First-principles data

compound  symmetry  case  functional  remark  result
Sc2TaVAl2As2  Pm  2 + 2 superlattice  PET-MAD-S 1.6 (machine-learned potential)  -  E_f -0.47 eV per atom
AsBaPPt2Sr  P-3m1  2 + 2 superlattice  GGA-PBEsol  -  calculated E_g 0.00 eV
AlGaSb2  P-4m2  -  GGA-PBE  -  hole conductivity effective mass (directional harmonic mean) 0.067 m_e
BiSbTe3  -  free-standing 2D crystal  r²SCAN  -  calculated smallest valence-to-conduction band gap at the same k-point 1.193 eV
gallium(II) selenide  -  free-standing 2D crystal, two layers, turned 180°, Se over a hollow  DFT-LDA  -  conduction band minimum below the vacuum level 4.40 eV
MoSSe  -  free-standing 2D crystal  rev-vdW-DF2  doubtful  conduction band minimum below the vacuum level 3.86 eV
molybdenum ditelluride  -  free-standing 2D crystal, two layers, parallel, Te over Te  HSE06@PBE  -  conduction band minimum below the vacuum level 3.43 eV
Pt2SSeTe2  P3m1  -  r²SCAN  -  near-Fermi-level density of states (DOS, window half-width ≈ 0.4 eV) 0.278 states/eV per atom